Computed values

| Compound | Symmetry | Functional | Remark | Average vF [10⁵ m/s] |
|---|---|---|---|---|
| ScBi | Pm-3m | PBEsol | doubtful | 3.026 |